Calculated properties

Within ωB97M-V/SMD//B3LYP-D4, the second transition state in the aqueous cleavage of the In-N bond of In(OH)F(H2O)-NHIn(OH)2(H2O) (a cluster model of InN) by H2O2 (keeping its O-O bond) (3 further explicit waters, etchant at 1 mol/L, a path on which the metal first binds the new group; at this point: In-N breaks and H transfer) is found to have an In-N Wiberg bond order (bond to the leaving group) of 0.11, a net atomic charge of the indium centre from intrinsic atomic orbitals of 1.58 e and an IAO-derived partial atomic charge on the N being displaced of -1.02 e.